First-principles data

r²SCAN+rVV10 predicts that ZrTiPd (Amm2, No. 38) has a modulus of rigidity of 48 GPa and a Young modulus of 128 GPa. r2SCAN predicts that an AcTiGe3(21-30) slab (P6_3/mmc, No. 194) has an electron work function of 3.99 eV. r2SCAN gives Ni32B (P-43m) (no spin) a volume of 10.4 Å3/atom. r2SCAN gives strontium tin oxide (P6_3/mmc, No. 194) a modulus of rigidity of 44 GPa and a Young modulus of 118 GPa.